Simulation summary

Ti6Ga2C (P4/mmm)
functional: rev-vdW-DF2
density of states N(E) averaged over approximately EF ± 0.2 eV: 1.045 states/eV per atom